{"compound": "RuBe", "space_group": "Pm-3m, cubic", "method": "DFT (PBE)", "computed Eg [eV]": 0.00}
{"compound": "Ti2Pd3", "space_group": "Cmcm, orthorhombic", "method": "DFT (PBE)", "computed Eg [eV]": 0.00}
{"compound": "SrCrF4", "space_group": "I4/mcm", "method": "r2SCAN+U", "computed Eg [eV]": 3.21}
{"compound": "Co2In2Cr7S16", "space_group": "R3m, rhombohedral", "method": "DFT (r2SCAN)", "computed Eg [eV]": 0.55}
{"compound": "C4H6S4", "space_group": "P-1", "method": "r2SCAN+rVV10", "computed Eg [eV]": 0.82}
{"compound": "RbInSe2", "space_group": "C2/c, monoclinic", "method": "r2SCANh", "computed Eg [eV]": 2.92}
{"compound": "TmMgPt2", "space_group": "Fm-3m, cubic", "method": "DFT (PBE)", "remark": "4f levels left out", "computed Eg [eV]": 0.00}
{"compound": "nadorite (PbSbO2Cl)", "method": "hybrid DFT (HSE06)", "computed Eg [eV]": 2.80}
{"compound": "Tm3Rh2In4", "space_group": "P-6, hexagonal", "method": "DFT (PBE)", "remark": "4f levels left out", "computed Eg [eV]": 0.00}
{"compound": "Ba2ThZrO6", "space_group": "C2/m, monoclinic", "method": "hybrid DFT (HSE06)", "computed Eg [eV]": 5.37}
{"compound": "NaBiHf2O6", "space_group": "Pc, monoclinic", "method": "hybrid DFT (HSE06)", "computed Eg [eV]": 4.84}
{"compound": "RbPaF6", "space_group": "Cmme", "method": "hybrid DFT (HSE06)", "computed Eg [eV]": 6.47}
{"compound": "Sr2Ta2O7", "space_group": "Cmcm, orthorhombic", "method": "hybrid DFT (HSE06)", "computed Eg [eV]": 4.50, "observed": "band gap 4.6 eV (powder)"}
{"compound": "NbCo2Pd", "space_group": "I4/mmm, tetragonal", "method": "DFT (r2SCAN)", "computed Eg [eV]": 0.00}
{"compound": "Rb3AcV2O8", "space_group": "P-3m1, trigonal", "method": "hybrid DFT (HSE06)", "computed Eg [eV]": 5.20}
{"compound": "HgPtF6", "space_group": "C2/m", "method": "hybrid DFT (HSE06)", "computed Eg [eV]": 3.54}
{"compound": "KNiRuO4", "space_group": "P-1, triclinic", "method": "r2SCAN+U", "computed Eg [eV]": 0.90}
{"compound": "Ba2FeF6", "space_group": "I4/mmm", "method": "DFT (r2SCAN)", "computed Eg [eV]": 1.49}
{"compound": "NaBeN", "space_group": "Cmce", "method": "hybrid DFT (HSE06)", "computed Eg [eV]": 2.39}
{"compound": "GaH2Br5", "space_group": "P1, triclinic", "method": "DD-r2SCANH with spin-orbit coupling", "computed Eg [eV]": 6.07}
{"compound": "Hf6Ta7B16", "space_group": "Imm2, orthorhombic", "method": "DFT (r2SCAN)", "computed Eg [eV]": 0.00}
{"compound": "Tl2HgGeS4", "space_group": "I-42m", "method": "r2SCAN+rVV10", "computed Eg [eV]": 1.26}
{"compound": "ZnBeCl4", "space_group": "I-4", "method": "DFT (PBE)", "computed Eg [eV]": 4.85}
{"compound": "InAlSi2O6", "space_group": "C2, monoclinic", "method": "DFT (r2SCAN)", "computed Eg [eV]": 3.71}
{"compound": "Co2ZrTa2Te4", "space_group": "P-3m1, trigonal", "method": "r2SCAN+rVV10", "computed Eg [eV]": 0.00}
{"compound": "Al8V5O20(PO4)3", "space_group": "P1", "method": "r2SCAN+U", "computed Eg [eV]": 3.89}
{"compound": "Na2Os2O9", "space_group": "R-3, rhombohedral", "method": "DFT (r2SCAN)", "computed Eg [eV]": 1.70}
{"compound": "Li3Ga3(BO3)4", "space_group": "I-43d, cubic", "method": "DD-r2SCANH with spin-orbit coupling", "computed Eg [eV]": 8.49}
{"compound": "Ag(BF4)F", "space_group": "P4/n, tetragonal", "method": "hybrid DFT (HSE06)", "computed Eg [eV]": 2.88}
{"compound": "Sr2PI2", "space_group": "C2/m, monoclinic", "method": "r2SCAN+rVV10", "computed Eg [eV]": 1.28}
{"compound": "RbCuBr4", "space_group": "P21/c", "method": "hybrid DFT (HSE06)", "computed Eg [eV]": 1.38}
{"compound": "ZrFeIr4", "space_group": "I4/mmm, tetragonal", "method": "DFT (r2SCAN)", "computed Eg [eV]": 0.00}